r²SCAN run on Mo at the Σ7 (321)[-111] symmetric tilt grain boundary in fcc Rh, one solute atom per 0.81 nm² (remark: this method missed its lab check) finished: E_seg at the most favorable segregation site, relative to a substitutional site in bulk Rh (negative if bound) = -0.02 eV
r²SCAN run on S segregated to the coincidence interface between Rh(111) and TiN(001), substituting on the most compressed Rh site, one solute atom per 1.00 nm², matched at 16:11 surface cells, rotated by 4.3°, TiN strained by 2.4% and -0.8% (remark: not checked against measurements; an idealized interface, with no sites tried inside the TiN) finished: segregation energy relative to a substitutional site in bulk Rh (negative = favorable segregation) = -0.28 eV
r²SCAN run on S at the coincidence interface of Rh(111) with Si-terminated 3C-SiC(111), substituting on the most compressed Rh site, one solute atom per 0.75 nm², matched at 4:3 surface cells, rotated by 30°, SiC strained by 0.7% and 0.7% (remark: not checked against measurements; an idealized interface, with no sites tried inside the SiC) finished: segregation energy relative to a substitutional site in bulk Rh (negative = favorable segregation) = -0.30 eV
r²SCAN run on P at the Rh(111)/β-Si3N4(0001) coincidence interface, most stable interstitial site, one solute atom per 1.56 nm², matched at 25:3 surface cells, rotated by 30°, Si3N4 strained by 2% and 2% (remark: not checked against measurements; an idealized interface, with no sites tried inside the Si3N4) finished: segregation energy relative to a substitutional site in bulk Rh (negative = favorable segregation) = -0.85 eV